Relaxed structures from a DFT study of SiHCl2 adsorbed on Ru/Si-terminated CsCl-type RuSi(110) precovered with 6.2 CO per nm²

They can include metastable forms and reference structures, such as a clean host or a free molecule. Learned potentials proposed many of the starting structures, and made any amorphous part.

A slab (C6Cl2HO6Ru32Si33), relaxed in rev-vdW-DF2 with the first 32 atoms held:
80
Lattice="10.1525 0 0 -3.3842 9.5719 0 0 0 22.5" pbc="T T F"
Ru 0.846 1.196 6
Si 3.384 1.196 6
Ru 5.922 1.196 6
Si 8.46 1.196 6
Si 0 3.59 6
Ru 2.538 3.59 6
Si 5.076 3.59 6
Ru 7.614 3.59 6
Ru -0.846 5.982 6
Si 1.692 5.982 6
Ru 4.23 5.982 6
Si 6.768 5.982 6
Si -1.692 8.375 6
Ru 0.846 8.375 6
Si 3.384 8.375 6
Ru 5.922 8.375 6
Si 0 0 8.072
Ru 2.538 0 8.072
Si 5.076 0 8.072
Ru 7.614 0 8.072
Ru -0.846 2.393 8.072
Si 1.692 2.393 8.072
Ru 4.23 2.393 8.072
Si 6.768 2.393 8.072
Si -1.692 4.786 8.072
Ru 0.846 4.786 8.072
Si 3.384 4.786 8.072
Ru 5.922 4.786 8.072
Ru -2.538 7.179 8.072
Si 0 7.179 8.072
Ru 2.538 7.179 8.072
Si 5.076 7.179 8.072
Si 3.373 1.181 10.146
Si 8.483 1.222 10.149
Si 0.025 3.604 10.138
Ru -0.81 5.969 10.136
Si 1.708 6.013 10.149
Si 3.389 8.404 10.138
Ru 5.897 8.404 10.136
Ru 0.857 1.184 10.177
Ru 5.916 1.208 10.172
Ru 2.551 3.587 10.172
Si 5.069 3.579 10.157
Ru 7.639 3.584 10.151
Si 6.734 5.934 10.151
Ru 4.217 6.004 10.151
Si -1.711 8.348 10.155
Ru 0.83 8.382 10.177
Si 5.037 0.005 12.178
Si 1.71 2.358 12.178
Si 6.779 2.443 12.192
Ru 5.86 4.698 12.228
Si -1.606 4.789 12.206
Si 3.428 4.812 12.192
Ru 7.496 7.012 12.165
Si -0.09 7.13 12.217
Si 5.05 7.261 12.206
Si 6.752 9.471 12.216
Ru 7.676 0.12 12.298
Ru 4.169 2.306 12.342
Ru -0.772 2.497 12.304
Ru 0.939 4.884 12.298
Ru 2.611 7.283 12.304
Ru -0.931 9.452 12.353
H 5.894 4.744 13.988
C 7.442 0.29 14.181
C -0.566 2.296 14.191
C 4.245 2.41 14.238
C 1.178 4.719 14.181
Si 6.851 6.099 14.238
C 2.352 7.411 14.191
C -0.997 9.364 14.25
O 7.274 0.445 15.311
O -0.398 2.162 15.324
O 1.382 4.612 15.311
O 2.17 7.525 15.323
O 4.292 2.473 15.39
O -1.066 9.271 15.398
Cl 8.204 5.205 15.548
Cl 5.556 7.075 15.548

A slab (C6Cl2HO6Ru32Si33), relaxed in rev-vdW-DF2 with the first 32 atoms held:
80
Lattice="10.1525 0 0 -3.3842 9.5719 0 0 0 22.5" pbc="T T F"
Ru 0.846 1.196 6
Si 3.384 1.196 6
Ru 5.922 1.196 6
Si 8.46 1.196 6
Si 0 3.59 6
Ru 2.538 3.59 6
Si 5.076 3.59 6
Ru 7.614 3.59 6
Ru -0.846 5.982 6
Si 1.692 5.982 6
Ru 4.23 5.982 6
Si 6.768 5.982 6
Si -1.692 8.375 6
Ru 0.846 8.375 6
Si 3.384 8.375 6
Ru 5.922 8.375 6
Si 0 0 8.072
Ru 2.538 0 8.072
Si 5.076 0 8.072
Ru 7.614 0 8.072
Ru -0.846 2.393 8.072
Si 1.692 2.393 8.072
Ru 4.23 2.393 8.072
Si 6.768 2.393 8.072
Si -1.692 4.786 8.072
Ru 0.846 4.786 8.072
Si 3.384 4.786 8.072
Ru 5.922 4.786 8.072
Ru -2.538 7.179 8.072
Si 0 7.179 8.072
Ru 2.538 7.179 8.072
Si 5.076 7.179 8.072
Ru 0.821 1.206 10.134
Si 8.452 1.2 10.15
Ru -0.841 5.979 10.14
Ru 5.875 8.401 10.148
Si 3.371 1.176 10.159
Ru 5.899 1.211 10.168
Si -0.008 3.583 10.156
Ru 2.534 3.589 10.166
Si 5.083 3.591 10.154
Ru 7.625 3.589 10.182
Si 1.693 5.971 10.154
Ru 4.257 5.966 10.171
Si 6.784 5.997 10.164
Ru 0.897 8.336 10.151
Si -1.658 8.414 10.16
Si 3.381 8.363 10.152
Si 5.064 0.003 12.198
Si 1.701 2.349 12.183
Si 6.765 2.404 12.191
Si 3.42 4.791 12.187
Si -1.676 4.874 12.23
Si -0.032 7.138 12.224
Si 5.102 7.193 12.196
Ru -2.535 7.288 12.195
Ru -0.764 9.564 12.151
Si 6.748 9.564 12.194
Ru 7.53 0.019 12.31
Ru -0.791 2.316 12.312
Ru 4.181 2.452 12.329
Ru 0.78 4.782 12.283
Ru 6.005 4.78 12.34
Ru 2.576 7.102 12.324
C 1.16 4.508 14.133
C 4.303 2.275 14.215
C 9.115 2.545 14.194
C 5.831 4.922 14.226
C 2.42 7.192 14.226
C 4.236 9.55 14.21
Si -2.323 7.618 14.546
Cl -1.195 9.45 14.843
O 1.434 4.305 15.236
O 8.966 2.685 15.329
O 4.388 2.177 15.362
O 5.704 5.024 15.369
O 2.321 7.237 15.373
H 6.634 7.88 15.398
O 4.277 9.535 15.363
Cl -1.239 6.247 15.684

A slab (C6O6Ru32Si32), relaxed in rev-vdW-DF2 with the first 32 atoms held:
76
Lattice="10.1525 0 0 -3.3842 9.5719 0 0 0 22.5" pbc="T T F"
Ru 0.846 1.196 6
Si 3.384 1.196 6
Ru 5.922 1.196 6
Si 8.46 1.196 6
Si 0 3.59 6
Ru 2.538 3.59 6
Si 5.076 3.59 6
Ru 7.614 3.59 6
Ru -0.846 5.982 6
Si 1.692 5.982 6
Ru 4.23 5.982 6
Si 6.768 5.982 6
Si -1.692 8.375 6
Ru 0.846 8.375 6
Si 3.384 8.375 6
Ru 5.922 8.375 6
Si 0 0 8.072
Ru 2.538 0 8.072
Si 5.076 0 8.072
Ru 7.614 0 8.072
Ru -0.846 2.393 8.072
Si 1.692 2.393 8.072
Ru 4.23 2.393 8.072
Si 6.768 2.393 8.072
Si -1.692 4.786 8.072
Ru 0.846 4.786 8.072
Si 3.384 4.786 8.072
Ru 5.922 4.786 8.072
Ru -2.538 7.179 8.072
Si 0 7.179 8.072
Ru 2.538 7.179 8.072
Si 5.076 7.179 8.072
Ru 7.662 3.556 10.118
Ru -0.772 5.931 10.135
Ru 4.155 6.033 10.135
Si 6.768 5.982 10.133
Ru 5.875 8.408 10.118
Ru 0.85 1.194 10.175
Si 3.384 1.196 10.163
Ru 5.917 1.199 10.175
Si 8.46 1.196 10.159
Si 0.006 3.583 10.167
Ru 2.568 3.571 10.167
Si 5.101 3.619 10.159
Si 1.692 5.982 10.157
Si -1.718 8.345 10.159
Ru 0.816 8.393 10.167
Si 3.378 8.381 10.167
Ru 5.912 4.842 12.074
Ru 7.624 7.122 12.074
Si 1.73 2.394 12.198
Si 6.782 2.478 12.198
Si 3.427 4.796 12.199
Si -0.043 7.168 12.199
Si 6.754 9.486 12.198
Si 1.654 9.57 12.198
Ru 2.473 0.016 12.347
Ru 4.294 2.376 12.348
Ru 9.265 2.418 12.303
Ru 0.911 4.736 12.316
Si 8.408 4.785 12.313
Ru 2.471 7.226 12.316
Si 5.128 7.179 12.313
Ru 4.27 9.544 12.303
C 7.369 0.194 14.177
C -0.607 2.193 14.177
C 4.278 2.547 14.235
C 0.742 4.836 14.21
C 2.639 7.121 14.21
C -0.894 9.416 14.235
O 7.177 0.347 15.304
O -0.418 2.037 15.305
O 4.273 2.656 15.385
O 0.622 4.902 15.355
O 2.758 7.051 15.355
O -0.89 9.306 15.384
